Calculated properties

Compound & System & Functional & Remark & Result \\
\hline
amorphous InGaZnO4 of low density (5.24 g/cm³) & O atom (neighbours Ga at 1.83 Å (which has 4 O), Zn at 1.91 Å (3 O), In at 2.14 Å (6 O)), defect-free, quenched sample 3, 1 eV broadening, energy scale calibrated to ZnO's measured peak & r²SCAN with a full core hole & such values missed their lab check; a learned potential made the glass & O K-edge XANES onset energy at σ = 0.25 Mb 532.26 eV; centre of gravity of the oxygen K-edge X-ray absorption spectrum over 528–548 eV 538.43 eV; position of the 1st of 2 absorption peaks at the O K edge 533.8 eV; O K-edge XAS peak position (peak 2 of 2) 538.5 eV \\
amorphous InGaZnO_x (In/Ga/Zn molar ratio 3/1/1) & O atom (neighbours Ga at 1.88 Å (which has 4 O), Zn at 2.17 Å (4 O), In at 2.20 Å (6 O), In at 2.23 Å (5 O); 2.69 Å from the defect) at an O vacancy (charge +2; the missing O was bonded to 3 In and 1 Ga; nearest metals Ga at 2.1 Å, In at 2.5 Å, In at 2.5 Å, In at 2.7 Å and In at 3.3 Å), 1 eV broadening, energy scale calibrated to ZnO's measured peak & LAK with a full core hole on r²SCAN geometries & such values missed their lab check; a learned potential made the glass & O K-edge XANES onset energy at σ = 0.25 Mb 531.53 eV; centre of gravity of the oxygen K-edge X-ray absorption spectrum over 528–548 eV 538.35 eV; position of the 1st of 3 absorption peaks at the O K edge 534.5 eV; O K-edge XAS peak position (peak 2 of 3) 538.9 eV; O K-edge XANES peak position (peak 3 of 3) 544.0 eV \\